Calculated properties

| Crystal | Symmetry | Case | Method | Result |
|---|---|---|---|---|
| As3Ga4N | Pmm2 | - | DFT (LDA) | N(E) within ~0.2 eV of EF 0.030 states/eV per atom |
| Nb2S3Se3V | P3m1 | - | r²SCAN+rVV10 | N(E) within ~0.2 eV of EF 0.592 states/eV per atom; spin polarization P close to the Fermi level 31.68 %; maximum atom-resolved spin moment 1.328 μB |
| C4Nb3 | Immm | keeping the Nb3B4 lattice | DFT (r2SCAN) | N(E) within ~0.2 eV of EF 0.400 states/eV per atom |
| BIn3P4 | R3m | - | hybrid DFT (HSE06) | theoretical Eg 0.44 eV |